Computed values

[r2SCAN+rVV10] P4/mbm YB4(100) on P-6m2 InSe(0001) (remark: this method failed a lab check: work of separation): work of separation = 1.12 J m-2
[r2SCAN+rVV10] Pt(111) on top of SnO2-terminated BaSnO3(001) (remark: this method failed a lab check: a work of adhesion's change between two substrates): work of separation = 1.80 J m-2, adhesion work (no more than twice the surface energy of the metal) = 1.80 J m-2, contact angle = 98 degrees
[r2SCAN+rVV10] rhombohedral InSe(0001) with a rhombohedral RbLuO2(0001) overlayer: work of separation = 0.30 J m-2, minimum distance across the interface d_min = 3.58 Å, interface dipole (ID) = -2.72 eV
[r2SCAN+rVV10] P63/mmc Ti2GaN(0001) on P3121 IrGe4(0001): work of separation = 4.22 J m-2, minimum distance across the interface d_min = 2.55 Å, work function of Ti2GaN minus that of IrGe4 = 0.33 eV
[r2SCAN+rVV10] cubic MgTe2(110) with a rhombohedral Bi(01-12) overlayer (remark: this method failed a lab check: work of separation): work of separation = 0.38 J m-2
[r2SCAN+rVV10] cubic CdTe(110) with a NiAs-type RhTe(10-10) overlayer (remark: this method failed a lab check: work of separation): work of separation = 0.23 J m-2
[r2SCAN+rVV10] monoclinic ZrSe3(001) with an AlB2-type YSi2(10-11) overlayer (remark: this method failed a lab check: work of separation): work of separation = 0.74 J m-2
[r2SCAN+rVV10] P63/mmc Ti2AlN(0001) on P-3m1 BaMg2As2(0001) (remark: this method failed a lab check: work of separation): work of separation = 2.05 J m-2
[r2SCAN+rVV10] pyrochlore La2Zr2O7(110) with an antifluorite Mg2Si(110) overlayer: work of separation = 0.81 J m-2, minimum distance across the interface d_min = 1.95 Å, interface dipole (ID) = 1.12 eV
[r2SCAN+rVV10] P-6m2 WC(11-20) on Fm-3m CaO(100) (remark: this method failed a lab check: work of separation): work of separation = 1.25 J m-2
[r2SCAN+rVV10] monoclinic ZnSiO3(110) with a hcp Er(10-11) overlayer (remark: this method failed a lab check: work of separation): work of separation = 3.00 J m-2
[r2SCAN+rVV10] Na(110) on top of zinc blende-structured SiC(110) (remark: this method failed its lab check): work of separation = 1.23 J m-2, adhesion work (no more than twice the surface energy of the metal) = 0.53 J m-2, contact angle = 0 degrees
[r2SCAN+rVV10] monoclinic TiS3(10-1) with a cubic ZrMo2(111) overlayer (remark: this method failed a lab check: work of separation): work of separation = 3.99 J m-2
[r2SCAN+rVV10] triclinic In4Sn3O12(001) with an orthorhombic SrSi6N8(010) overlayer: work of separation = 2.79 J m-2, minimum distance across the interface d_min = 1.65 Å, interface dipole (ID) = 0.65 eV
[r2SCAN+rVV10] cubic LiBr(100) with a cubic YMg(100) overlayer (remark: this method failed a lab check: work of separation): work of separation = 0.89 J m-2
[r2SCAN+rVV10] Pb(111) on top of SrO-terminated SrTiO3(001) (remark: this method failed a lab check: a work of adhesion's change between two substrates): work of separation = 0.51 J m-2, adhesion work (no more than twice the surface energy of the metal) = 0.51 J m-2, contact angle = 84 degrees
[r2SCAN+rVV10] InSe(0001) (P6_3/mmc) with a D0a TaNi3(010) overlayer (remark: this method failed a lab check: work of separation): work of separation = 1.40 J m-2
[r2SCAN+rVV10] L21 Co2FeAl(111) with a rhombohedral Bi(0001) overlayer: work of separation = 1.78 J m-2, minimum distance across the interface d_min = 2.62 Å, work function of Bi minus that of Co2FeAl = 0.22 eV
[r2SCAN+rVV10] trigonal Ge2Sb2Te5(0001) with a TiO2(101) (I4_1/amd) overlayer: work of separation = 0.26 J m-2, minimum distance across the interface d_min = 3.03 Å, interface dipole (ID) = 0.35 eV
[r2SCAN+rVV10] Re(0001) on top of Ta3N5(011) (remark: this method failed its lab check): work of separation = 2.31 J m-2, adhesion work (no more than twice the surface energy of the metal) = 2.31 J m-2, contact angle = 106 degrees
[r2SCAN+rVV10] cubic CoCr2O4(111) with a hexagonal BaAg5(0001) overlayer (remark: this method failed a lab check: work of separation): work of separation = 1.65 J m-2
[r2SCAN+rVV10] PbFCl-type NdSF(001) with an α-Pt2Si(100) overlayer (remark: this method failed a lab check: work of separation): work of separation = 1.08 J m-2
[r2SCAN+rVV10] tetragonal CdGeAs2(101) with a hexagonal Si3N4(11-20) overlayer: work of separation = 2.16 J m-2, minimum distance across the interface d_min = 1.87 Å, interface dipole (ID) = 0.93 eV
[r2SCAN+rVV10] orthorhombic ZrSi(001) with a hexagonal Ti5Si3(10-10) overlayer: work of separation = 3.28 J m-2, minimum distance across the interface d_min = 2.44 Å, work function of Ti5Si3 minus that of ZrSi = 0.19 eV
[r2SCAN+rVV10] trigonal Sm2O2S(01-11) with an orthorhombic AlGaN2(100) [wurtzite (11-20)] overlayer: work of separation = 1.72 J m-2, minimum distance across the interface d_min = 1.80 Å, interface dipole (ID) = 0.79 eV
[r2SCAN+rVV10] trigonal La2O2S(01-11) with a rock-salt NdTe(100) overlayer (remark: this method failed a lab check: work of separation): work of separation = 0.55 J m-2
[r2SCAN+rVV10] Cc Cu2SnS3(010) on Pnma YScO3(100): work of separation = 1.22 J m-2, minimum distance across the interface d_min = 2.06 Å, interface dipole (ID) = 1.67 eV
[r2SCAN+rVV10] Pd(001) on top of β-silicon nitride-structured Si3N4(0001) (remark: this method failed its lab check): work of separation = 2.29 J m-2, adhesion work (no more than twice the surface energy of the metal) = 2.29 J m-2, contact angle = 85 degrees
[r2SCAN+rVV10] trigonal Li2CeN2(0001) with a hexagonal ZnO(10-10) overlayer: work of separation = 1.50 J m-2, minimum distance across the interface d_min = 1.82 Å, interface dipole (ID) = 2.63 eV
[r2SCAN+rVV10] cubic Rb2PtCl6(110) with an α-V2C(110) overlayer (remark: this method failed a lab check: work of separation): work of separation = 2.20 J m-2
[r2SCAN+rVV10] tetragonal Ba3TiS5(001) with an orthorhombic SiS2(010) overlayer: work of separation = 0.28 J m-2, minimum distance across the interface d_min = 3.17 Å, interface dipole (ID) = 0.66 eV
[r2SCAN+rVV10] hexagonal LiPd(0001) with an orthorhombic AuSn4(010) overlayer: work of separation = 1.96 J m-2, minimum distance across the interface d_min = 2.60 Å, work function of AuSn4 minus that of LiPd = -0.84 eV